{"formula": "K₃Bi(PO₄)₂", "sg": "P2₁/m", "xc": "r2SCAN", "field gradient Vzz (Bi) [×10²¹ V/m²]": 7.93, "field gradient's asymmetry (Bi)": 0.90, "quadrupole coupling size (Bi) [MHz]": 80.9, "highest NQR line (Bi) [MHz]": 12.6}
{"formula": "Nb₄Zn₅", "sg": "I4/mmm", "xc": "r2SCAN", "field gradient Vzz (Nb) [×10²¹ V/m²]": 4.94, "field gradient's asymmetry (Nb)": 0.79, "quadrupole coupling size (Nb) [MHz]": 38.3, "highest NQR line (Nb) [MHz]": 6.04}
{"formula": "Sc₆MgIn₅", "sg": "Immm", "xc": "r2SCAN", "field gradient Vzz (Mg) [×10²¹ V/m²]": -0.06, "field gradient's asymmetry (Mg)": 0.51, "quadrupole coupling size (Mg) [MHz]": 0.300, "highest NQR line (Mg) [MHz]": 0.086}
{"formula": "AgTaS2", "sg": "P63/mmc", "xc": "r2SCAN", "field gradient Vzz (S) [×10²¹ V/m²]": 4.24, "field gradient's asymmetry (S)": 0.00, "quadrupole coupling size (S) [MHz]": 7.11, "highest NQR line (S) [MHz]": 3.56}
{"formula": "cobalt bromide", "sg": "P3̄m1", "xc": "r2SCAN+U+rVV10", "field gradient Vzz (Co) [×10²¹ V/m²]": 8.63, "field gradient's asymmetry (Co)": 0.00, "quadrupole coupling size (Co) [MHz]": 87.6, "highest NQR line (Co) [MHz]": 18.8, "field gradient Vzz (Br) [×10²¹ V/m²]": -3.75, "field gradient's asymmetry (Br)": 0.00}
{"formula": "YCu2GaGe", "sg": "P4/nmm", "xc": "r2SCAN", "field gradient Vzz (Ge) [×10²¹ V/m²]": 1.70, "field gradient's asymmetry (Ge)": 0.00, "quadrupole coupling size (Ge) [MHz]": 8.05, "highest NQR line (Ge) [MHz]": 1.34}
{"formula": "Hf₂Ti₄Al₃N₃", "sg": "C2/c", "xc": "r2SCAN", "field gradient Vzz (Hf) [×10²¹ V/m²]": 6.27, "field gradient's asymmetry (Hf)": 0.08, "quadrupole coupling size (Hf) [MHz]": 511, "highest NQR line (Hf) [MHz]": 109}
{"formula": "MgPtSe2", "sg": "Immm", "xc": "r2SCAN+rVV10", "field gradient Vzz (Mg) [×10²¹ V/m²]": -1.69, "field gradient's asymmetry (Mg)": 0.44, "quadrupole coupling size (Mg) [MHz]": 8.13, "highest NQR line (Mg) [MHz]": 2.36, "field gradient Vzz (Se) [×10²¹ V/m²]": -21.4, "field gradient's asymmetry (Se)": 0.53}